DFT results

| crystal | space group | case | theory | remark | result |
|---|---|---|---|---|---|
| 2×1 reconstruction of Si(100) saturated with one H per dimer atom, compared against amorphous SiO2 carrying 4.1 OH per nm² | - | initial uptake of MoCl5 after the inhibitor acetic acid (100 Pa; a layer with a one-molecule gap in each cell wherever it stays), precursor partial pressure 10 Pa | transition-state theory on r2SCAN+rVV10 (no better than guessing on published processes) | this method missed its lab check on sticking probabilities; first steps on ideal surfaces, not a film's selectivity; one patch of a glass that a learned potential made; the slab has a lower form; this approach missed its lab check on selectivity | log10 of the uptake rate on H-terminated Si over that on SiO2 (250 °C) 1.6 |
| gas-phase dissociation Zn(dmae) → Zn + dmae | - | dmae: 2-dimethylaminoethoxo | ωB97M-V//ωB97X-D3(BJ) | not checked against measurements | bond dissociation energy at 0 K 1.61 eV |
| wurtzite AlN with Y on 33.3% of the cation sites | - | (0001) film at -3% biaxial strain, one quasi-random Al32Y16N48 cell | DFT-PBEsol | not checked against measurements | longitudinal sound speed along c at open circuit 8.16 km/s |
| (0001) face of beta-Si3N4 carrying 6.0 NH2 and 6.0 NH groups per square nanometer | - | etch step (*N)2SiF2 + H2S(g) → (*N)SiF2(SH) + *NH (H2S breaking the Si-N back bond; once the site has reacted with 1 HF; the site also has a dative bond to *NH2), supercell cross-section 1.50 nm² | RPBE//r2SCAN+rVV10 | r2SCAN+rVV10 missed its lab check on barriers | activation barrier (from the adsorbed state) 3.35 eV; transition-state energy (relative to the separated reactants) 3.32 eV; reverse barrier 2.88 eV |
| gas-phase reaction Ru(EtCp)(dmpd) + NH3 → Ru(dmpd)(NH2) + EtCpH | - | dmpd: 2,4-dimethylpentadienyl | r2SCAN-D4//PBE0-D3(BJ) | not checked against measurements; the saddle lies below the separated products; the barrier from the reactants' complex may be much higher | activation enthalpy at 298 K (one step, from separated reactants) 145.9 kJ/mol |
| diamond cubic Si | - | S_Si-Ni_i complex, net magnetization 1 μB (q = +1), 0 μB (q = 0), metastable geometry for q = +1 | DD-r2SCAN | it has rearranged away from the named sites; such values missed their lab check | relaxation energy (charge +1, from the geometry of charge 0) 0.19 eV; Huang Rhys factor (charge +1, from the geometry of charge 0) 14; effective phonon energy (charge +1, along the +1/0 configuration coordinate) 13 meV; relaxation energy (charge 0, from the geometry of charge +1) 0.21 eV; Huang Rhys factor (charge 0, from the geometry of charge +1) 12; effective phonon energy (charge 0, along the +1/0 configuration coordinate) 17 meV |
| wurtzite AlN | - | point defect C_i, charge -2, atom: N with 1 C at 1.54 Å and 3 Al at 1.76 to 1.90 Å, 1.5 Å from the defect | DFT (r2SCAN) | - | Bader charge of N (ground state) -1.91 e; change in the Bader charge of N (from the perfect crystal) 0.49 e |
| AlCl3 over W(110) half covered by a (2×1) O adlayer in threefold hollows | - | molecular adsorbate, areal density 0.88 nm⁻² | r2SCAN+rVV10 | at best metastable, as a reacted form is lower in r2SCAN+rVV10 | shortest bond from adsorbate Cl to surface W 2.71 Å; shortest bond from adsorbate Al to surface O 1.80 Å; largest change in Al-Cl bond length on adsorption 0.229 Å |
| thermal ALD of CuAl2 on Al-terminated θ-CuAl2(001) from Cu(hfac)2, then AlCl3, then H2 | - | doses: 10 Pa for 2 s then 100 Pa for 10 s then 100 Pa for 10 s, with 5 s purges, hfac: hexafluoroacetylacetonate | a mean-field microkinetic model on rev-vdW-DF2 (worse than guessing on published processes) | this model missed its lab check; the precursor already loosens a ligand as it lands; the model has no sink for the precursor's carbon, so any that stays limits growth; saturation is unsure, as dense layers rebuild the surface; no growth of CuAl2, with solid Al2O3 favoured; that may be false, as this functional puts deposition too far uphill; not yet steady | net Al growth per cycle (300 °C) -0.033 atoms/nm²; net Cu growth per cycle (300 °C) -0.014 atoms/nm² |
| unsupported (110) nanosheet comprising 6 cationic layers of t-HfO2 (P42/nmc) | - | Miller indices refer to a 3.6 × 3.6 × 5.2 Å cell, 1 O per 26 Å² cell on each surface replaced by 2 F each | PBEsol on r2SCAN+rVV10 geometries | not checked against measurements | energy of the crystal that it was cut from relative to the bulk monoclinic (P21/c) phase 134.8 meV per cation |
| B6Ni12Y | R-3m | cell and coordinates from the r²SCAN meta-GGA | DFT (r2SCAN) | - | product ρλ of resistivity and mean free path (constant mean free path, along a) 14.6 ×10⁻¹⁶ Ω m²; product ρλ of resistivity and mean free path (constant mean free path, along c) 12.3 ×10⁻¹⁶ Ω m²; product ρλ of resistivity and mean free path (constant mean free path, from the conductivity's mean over directions) 13.7 ×10⁻¹⁶ Ω m² |
| splitting of SiH3SiH2* into SiH3* + SiH2* on the mixed cobalt/silicon-terminated CoSi2(110) surface | - | - | harmonic transition-state theory on r2SCAN+rVV10//rev-vdW-DF2 | the same calculation in rev-vdW-DF2 missed its lab check on barriers; a bond is so stretched that an adsorbate may be little more than its pieces; the barrier may be far too high, as the path may not begin at the reactant's lowest pose; an earlier saddle may be higher | log10 of the forward rate constant in s⁻¹ (200 °C) 6.7; log10 of the forward rate constant in s⁻¹ (300 °C) 7.7; log10 of the forward rate constant in s⁻¹ (400 °C) 8.5 |